First-principles data

According to r2SCAN+rVV10 shifted to the HSE06 gap, KMgAlBr6 (P-31c) has a n(0) of 1.78, an electronic contribution to the dielectric constant of 3.16, an index of refraction at 589 nm of 1.81, a static electronic birefringence of 0.019, a birefringence Δn at 589 nm of 0.022 and a νd of 35.

At the r2SCAN shifted to the HSE06 gap level, Y3CuGeSe7 (P63) shows a n(0) of 2.81, an electronic contribution to the dielectric constant of 7.89, an index of refraction at 589 nm of 3.10, a static electronic birefringence of 0.036, a birefringence Δn at 589 nm of 0.087 and an E_onset (direct absorption, α = 1/μm) of 2.37 eV.

According to r2SCAN+rVV10 shifted to the HSE06 gap, C8H12N6NiO2S2 (P21/c) has a n(0) of 1.64, an electronic contribution to the dielectric constant of 2.71, an index of refraction at 589 nm of 1.66, a static electronic birefringence of 0.152, a birefringence Δn at 589 nm of 0.162 and a νd of 47.

At the r2SCAN+rVV10 shifted to the HSE06 gap level, Cs3Hg2Br7 (Cmmm) shows a n(0) of 2.09, an electronic contribution to the dielectric constant of 4.35, an index of refraction at 589 nm of 2.37, a static electronic birefringence of 0.020, a birefringence Δn at 589 nm of 0.142 and an E_onset (direct absorption, α = 1/μm) of 1.77 eV.

At the r2SCAN shifted to the HSE06 gap level, BeInF3 (Pnma) shows a n(0) of 1.86, an electronic contribution to the dielectric constant of 3.47, an index of refraction at 589 nm of 1.97, a static electronic birefringence of 0.256, a birefringence Δn at 589 nm of 0.381 and a νd of 9.6.

According to r2SCAN shifted to the HSE06 gap, K3Mg2F7 (I4/mmm) has a n(0) of 1.40, an electronic contribution to the dielectric constant of 1.96, an index of refraction at 589 nm of 1.41, a static electronic birefringence of 0.000, a birefringence Δn at 589 nm of 0.000 and a νd of 120.

According to r2SCAN+rVV10 shifted to the HSE06 gap, K2LiTe2 (C2/m) has a n(0) of 2.21, an electronic contribution to the dielectric constant of 4.87, an index of refraction at 589 nm of 2.65, a static electronic birefringence of 0.548, a birefringence Δn at 589 nm of 1.343 and an E_onset (direct absorption, α = 1/μm) of 2.24 eV.

At the r2SCAN+rVV10 shifted to the HSE06 gap level, Hg2SnS2Br2 (P21/c) shows a n(0) of 2.48, an electronic contribution to the dielectric constant of 6.14, an index of refraction at 589 nm of 2.66, a static electronic birefringence of 0.071, a birefringence Δn at 589 nm of 0.088 and a νd of 9.9.